RPBE//rev-vdW-DF2 gives layer of O adatoms on the (211) surface of Ir (supercell area of 1.09 nm²) an average formation energy per adsorbate at a coverage of 0.9 nm⁻², relative to gas-phase O<sub>2</sub> of -2.28 eV, an average formation energy per adsorbate at a coverage of 3.7 nm⁻², relative to gas-phase O<sub>2</sub> of -2.01 eV, an average formation energy per adsorbate at a coverage of 5.5 nm⁻², relative to gas-phase O<sub>2</sub> of -1.68 eV, an average formation energy per adsorbate at a coverage of 7.3 nm⁻², relative to gas-phase O<sub>2</sub> of -1.53 eV, an average formation energy per adsorbate at a coverage of 9.1 nm⁻², relative to gas-phase O<sub>2</sub> of -1.36 eV and an average formation energy per adsorbate at a coverage of 11.0 nm⁻², relative to gas-phase O<sub>2</sub> of -1.18 eV.
DD-PBE0 predicts that a substitutional chlorine impurity (Cl_O) in an amorphous oxide of In and Ga in the atomic ratio 3:1 (oxygen site, original nearest neighbors: Ga 1.97 Å, In 2.12 Å, In 2.19 Å, In 2.32 Å) (remark: a learned potential made the glass; not checked against measurements; one site in one model) has an O-vacancy filling reaction energy vs. ½Cl<sub>2</sub> (q<sub>empty</sub> = +2, q<sub>filled</sub> = +1, E<sub>F</sub> at CBM, favorable below zero) of -0.77 eV.